## GaSBr (Pmmn)
PBE results
remark: doubtful: it includes the strain energy of another functional's geometry
formation energy from the elements: -0.72 eV/atom

## SnGeTiSiO$_{8}$ (Imm2)
RPBE results
remark: doubtful: it includes the strain energy of another functional's geometry
formation energy from the elements: -1.93 eV/atom

## vanadium hafnium silicide VHf$_{7}$Si$_{8}$ (Pmmm)
PET-OMAD-S (machine-learned potential) results
formation energy from the elements: -0.49 eV/atom

## B$_{2}$Te$_{5}$ (I4/m)
PET-MAD-S 1.6 (machine-learned potential) results
formation energy from the elements: 0.16 eV/atom

## Ga$_{4}$P$_{2}$AsSb (R3m)
MACE-MPA-0+D3(BJ) (machine-learned potential) results
formation energy from the elements: -0.27 eV/atom

## Mn$_{2}$SiB (Pmn2$_{1}$)
MACE-MPA-0 (machine-learned potential) results
formation energy from the elements: -0.28 eV/atom

## Pb2ZrTiO6 (R3m)
r²SCAN results
remark: doubtful: it includes the strain energy of another functional's geometry
formation energy from the elements: -2.66 eV/atom

## lutetium tantalum oxide LuTaO$_{4}$ (P$\bar{4}$m2)
PBE results
remark: doubtful
formation energy from the elements: -3.01 eV/atom

## AgNi5Sn2 (Pm)
PBE results
formation energy from the elements: 0.04 eV/atom

## tungsten nitride WN (P6$_{3}$/mmc)
PBEsol results
formation energy from the elements: -0.40 eV/atom
expt.: WN (phase not stated): formation enthalpy -24 kJ/mol

## Li$_{2}$CS$_{3}$ (C2/m)
r²SCAN results
remark: doubtful: it includes the strain energy of another functional's geometry
formation energy from the elements: -0.51 eV/atom

## MoReTe4 (P-6m2)
LDA results
remark: doubtful: it includes the strain energy of another functional's geometry
formation energy from the elements: -0.04 eV/atom

## AsSbSTe$_{2}$ (R3m)
PBE+D3(BJ) results
formation energy from the elements: -0.14 eV/atom

## InTaN$_{2}$F$_{2}$ (P$\bar{4}$m2)
SevenNet-0 (machine-learned potential) results
formation energy from the elements: -1.30 eV/atom

## Ga2TeSe (R3m)
optB86b-vdW results
formation energy from the elements: -0.42 eV/atom

## La$_{2}$GeMoN$_{4}$ (P$\bar{6}$m2)
PET-MAD-S 1.6 (machine-learned potential) results
formation energy from the elements: -0.48 eV/atom